Calculated properties

| Formula | Space group | Case | Functional | Result | expt. |
|---|---|---|---|---|---|
| iron chromium sulfide | C2/m, no. 12 | P = 6 GPa | DFT (LDA) | near-Fermi-level density of states (DOS, window half-width ≈ 0.2 eV) 0.574 states/eV per atom | - |
| PdMg | R-3m | - | OFR2 | near-Fermi-level density of states (DOS, window half-width ≈ 0.4 eV) 0.375 states/eV per atom | - |
| SrMgTi2O6 | Fm-3m, no. 225 | - | HSE06+BSE | EB of the lowest-lying direct exciton 0.422 eV; RI at 589 nm (incl. excitons) 2.489 | - |
| Tl2HgSiSe4 | I-42m, no. 121 | - | hybrid DFT (HSE06) | theoretical band-gap energy 0.80 eV | - |
| ordered Sc2Al0.5Ga0.5N | P-6m2, no. 187 | using the Sc4InGaN2 cell parameters | DFT-PBEsol | average distance from each atom to its closest neighbor 2.417 Å; mean bond length between the Al site and its 12 nearest neighbours 3.135 Å | - |
| Ga7NP6 | I-4m2 | - | evGW0@r2SCAN | theoretical band-gap energy 1.74 eV | - |
| ScPdCuGe2 | I-4m2 | - | DFT (r2SCAN) | calculated density 7.288 g/cm³; average distance from each atom to its closest neighbor 2.533 Å; length of lattice vector a 3.936 Å; c-axis lattice parameter 10.60 Å; mean bond length between the Sc site and its 16 nearest neighbours 3.162 Å | - |
| Zn6SeSTe4 | I222, no. 23 | ε_biax = -2.4% in the (010) plane | DFT (r2SCAN) | strain energy per atom 10.14 meV atom⁻¹; avg. in-plane stress (+ = tension) -2.956 GPa | - |
| Ge3SeTe2 | P3m1, no. 156 | ε_biax = +1.2% in the (0001) plane | DFT (r2SCAN) | strain energy per atom 2.188 meV atom⁻¹; avg. in-plane stress (+ = tension) 1.095 GPa | - |
| CrAu3 | Pm-3m | - | optB88-vdW+SOC | near-Fermi-level density of states (DOS, window half-width ≈ 0.2 eV) 0.463 states/eV per atom; maximum local spin moment 3.739 Bohr magnetons; largest orbital moment magnitude on any atom 0.039 Bohr magnetons | - |
| Cu2TlBSe4 | I-4, no. 82 | - | rVV10 | alloy formation enthalpy from the I-42d parent compounds CuBSe2 and CuTlSe2 30.68 meV atom⁻¹ | - |
| In3GaSb4 | Amm2 | - | DFT (r2SCAN) | mean atomic volume 33.6 Å³ per atom | - |
| Li2Al2SeTe3 | C2 | - | CAM-B3LYP | G_Hill 18.78 GPa; aggregate Young's modulus Y (VRH) 47.42 GPa; highest phonon frequency at q = 0 for the cell used in the calculation 362.8 cm^-1; Poisson's ratio (Voigt–Reuss–Hill average) 0.262; aggregate compressional wave velocity VP 3.871 km/s; vt (polycrystal) 2.197 km/s | - |
| Ni3Sb | I4/mmm, no. 139 | - | MS-PBEl | formation energy per atom -0.15 eV per atom | Ni3Sb (δ, Pmmn): formation enthalpy -75.3 kJ/mol |
| BaMgZrSe4 | P4/nbm, no. 125 | +2.4% (001) biaxial strain, out-of-plane dimension fixed | DSH | theoretical smallest valence-to-conduction band gap at the same k-point 4.302 eV | - |
| HfZrPtSe6 | Cm | - | DD-RSH-CAM | theoretical band-gap energy 1.22 eV | - |